Computed values

| Compound | Space group | Method | Remark | ΔH_mix relative to Pt₂GeSi (Pmc21) and Pd₂GeSi (Pmc21) [meV/atom] |
|---|---|---|---|---|
| GePdPtSi | Pm, no. 6 | WC | doubtful: it includes the strain energy of another functional's geometry | -11.54 |